Computed values

According to PBE, the (110) surface of LiCrRu2 (Fm-3m) (8.2 Å film) (remark: doubtful) has a work function Φ of 3.74 eV.
At the MACE-MPA-0 (machine-learned potential) level, LaYScAlO6 (I-4) shows an average volume per atom of 11.9 Å³/atom.
According to LDA, the NaAlSSe (11-20) surface (R3m) (12.6 Å thick film) has a surface formation energy of 0.60 J/m^2.
At the MACE-MPA-0 (machine-learned potential) level, the ZnHgSTe (11-20) surface (R3m) (8.6 Å thick film) shows a surface formation energy of 0.16 J/m^2.
At the r²SCAN+rVV10 level, neutral Si_Ge (site 2 of 2) in Ge3SiO8 (C2/m) (36 atoms per supercell, pure elements as reference) (remark: doubtful: it includes the strain energy of another functional's geometry) shows an E_f of -2.94 eV.
According to PET-OMat-S+D3(BJ) (machine-learned potential), a two-dimensional structure of BiSbSTe2 (R3m) (3 monolayers) has an energy of cleavage of 0.42 J/m^2.
At the LDA level, the Sn2GeSi (11-20) surface (P3m1) (H-terminated 8.6 Å slab) shows an ionisation energy of 4.63 eV.
According to LDA, Si3GeN4O2 (P1) has a ΔH_f of -1.70 eV/atom.